silver niobium oxide (R3c, no. 161) | Meep, on r²SCAN with the gap of HSE06 | wire-grid extinction ratio at 193 nm 39.8 dB | wire-grid transmittance at 193 nm 26 %